Compound & Space group & Case & Method & Result \\
\hline
CoP$_2$ & No. 14 & - & DFT (r2SCAN) & F$_{vib}$ including zero-point energy at 50 K 61 meV/atom; F$_{vib}$ including zero-point energy at 100 K 60 meV/atom; F$_{vib}$ including zero-point energy at 200 K 54 meV/atom; F$_{vib}$ including zero-point energy at 298 K 40 meV/atom; F$_{vib}$ including zero-point energy at 600 K -42 meV/atom; F$_{vib}$ including zero-point energy at 1000 K -206 meV/atom \\
AlKTe$_2$ & No. 140 & p-type carriers & HSE06+SOC & 600 K Seebeck coefficient when doped to 1e+18 carriers per cubic centimeter 664 μV K⁻¹; 600 K Seebeck coefficient when doped to 1e+19 carriers per cubic centimeter 466 μV K⁻¹; 600 K Seebeck coefficient when doped to 1e+20 carriers per cubic centimeter 271 μV K⁻¹; 600 K Seebeck coefficient when doped to 1e+21 carriers per cubic centimeter 95 μV K⁻¹ \\